crystal  symmetry  case  functional  remark  result
Ba2Cu4Zn5  C2/m, monoclinic  (100) surface plane, 5.1 Å film  r2SCAN  -  surface energy γ 0.72 J/m²
TaNbAsP  Pc, monoclinic  Ti_Ta defect (site 1 of 2), 1 in 8  HSE06  doubtful: it includes the strain energy of another functional's geometry  ΔE_sub -0.29 eV
ordered Mg0.4Zn0.6Se  I-4m2, tetragonal  -  WC  -  effective mass of electrons 0.13 m_0
TaCo4Al3  I4/mmm, tetragonal  Ga_Al defect (site 2 of 2), 1 in 12  HSE12  -  density of states N(E) averaged over approximately EF ± 0.4 eV 0.275 states/eV per atom; degree of spin polarisation around EF -30.90 %; net magnetic moment of the simulation cell (spin only) 11.12 μB; maximum site-projected spin moment 1.185 μB
CsI2Br  Pnma, orthorhombic  (001) surface plane, 4.8 Å film  HSEsol  -  calculated electronic band gap 3.17 eV
Ruddlesden-Popper Ba2SnO4  -  C_O defect (next to 1 Sn), 1 in 20  MACE-MPA-0 (machine-learned potential)  -  ΔE_sub 7.65 eV
Ti4VO8  C2/m, monoclinic  Vac_O⁰ defect (next to 2 Ti and 1 V), 26-atom cell  GAM  -  density of states N(E) averaged over approximately EF ± 0.4 eV 0.431 states/eV per atom; degree of spin polarisation around EF 12.69 %; net magnetic moment of the simulation cell (spin only) 4.677 μB; maximum site-projected spin moment 2.003 μB
Sr2Ru3O8  C2/m, monoclinic  -  HSE06  doubtful  calculated electronic band gap 0.87 eV